With hybrid DFT (HSE06), we obtain for Ba1 O8 Sr2 V2 [#160] a calculated VBM–CBM gap of 5.45 eV. Calculations on SrAl2C2 [P-3m1] (-1% biaxial strain in the (0001) plane) with DFT (r2SCAN) yield a lowest Γ-point phonon frequency excluding acoustic modes (imaginary reported as negative) of 144.6 cm-1, a lattice thermal conductivity (κxx + κyy + κzz)/3 at 300 K of 23.14 W/(m K), a lattice thermal conductivity perpendicular to the c axis at 300 K of 27.13 W/(m K), a c-axis lattice thermal conductivity at 300 K of 15.14 W/(m K) and an isotopically pure lattice thermal conductivity κ_pure at 300 K, averaged over x, y and z of 23.34 W/(m K). With PBEsol+SOC, we obtain for Fe1 Mn1 Pt4 Ti2 [#65] a magnetization M of 0.72 μ_B/atom. Calculations on ZrSnSeTe3 [P3m1] with hybrid DFT (HSE06) (remark: doubtful: it includes the strain energy of another functional's geometry) yield an E_form of -0.51 eV per atom. With DFT (r2SCAN), we obtain for Cu4 Hf1 Sc1 [#123] an electrical resistivity at 300 K of 28.0 μΩ-cm. Calculations on Mg3RhAl3Si2 [P-62m] with DFT (r2SCAN) yield a 300 K lattice-scattering resistivity in the basal plane of 19.00 μΩ-cm, a phonon-limited electrical resistivity ρc at 300 K of 16.00 μΩ-cm, an electron-phonon coupling strength λ of 0.468 and a mean free path le of conduction electrons at 300 K of 7.790 nm. As measured, Al2O3 (sapphire, R-3c) at ambient pressure has a band gap of 8.86 eV (perpendicular orientation). With HLE16, we obtain for θ-alumina [#12] (at 4.5 gigapascals) a calculated direct gap Eg,dir of 6.364 eV. Calculations on Ge1 O8 Si1 Ti2 [#119] with HISS yield a CBM effective mass of 2.91 m0. Calculations on Hf1 N2 Sr1 [#129] (lattice parameters set to SrTiN₂ values) with hybrid DFT (HSE06) yield a calculated VBM–CBM gap of 2.28 eV. With HSE12s, we obtain for Br2 Cs1 F4 Ge1 Rb1 [#119] a Voigt–Reuss–Hill shear modulus of 4.56 GPa, a polycrystalline Young's modulus (Hill) of 12.24 GPa, a highest zone-center phonon frequency of the computed cell of 606.8 cm-1, an energy relative to the composition-weighted average of Rb₂GeF₄Br₂ and Cs₂GeF₄Br₂ in their I4/mmm forms of 4.717 meV/atom, a Hill-averaged Poisson ratio of 0.344 and an isotropic aggregate VP of 2.324 km s⁻¹. Calculations on In3 O6 Sc1 [#148] with r²SCAN+D3(BJ) yield a calculated direct gap Eg,dir of 2.791 eV. Calculations on Cu2 Mg1 Sr1 Zn2 [#164] with AM05 yield an electronic density of states near the Fermi level (within about 0.2 eV) of 0.444 states/eV per atom. Calculations on Ba1 Cu4 P2 [#65] with MS-PBEl yield a cell volume per atom of 17.3 Å³ per atom. Calculations on H1 La1 S1 Te1 [#6] with DFT-PBEsol yield a CBM effective mass of 1.63 m0. Calculations on WPt2Ni [I4/mmm] (on the lattice of WRu2Ni) with DFT (r2SCAN) yield a mean nearest-neighbor separation of 2.639 angstrom and a ⟨dNN⟩ (Pt site, 12-fold coordination) of 2.670 angstrom. With MACE-MPA-0 (machine-learned potential), we obtain for Al1 N3 Zr4 [#221] a Voigt–Reuss–Hill shear modulus of 98.16 GPa, a polycrystalline Young's modulus (Hill) of 247.2 GPa, a single-crystal elastic constant C11 of 368.6 GPa, a single-crystal elastic constant C12 of 72.34 GPa, a single-crystal elastic constant C44 of 74.10 GPa and a Hill-averaged Poisson ratio of 0.259.